HSE06 gives an O₂Si≡Si• centre near the SiO2/Si(001) interface, model 2 (0.9 Å into the amorphous SiO2 from interface 1, total charge 0, reaction: Si• + HCl → Si-Cl + H) (remark: one path at one site in one model; not checked against measurements) a reaction energy (final less initial state) of 0.23 eV.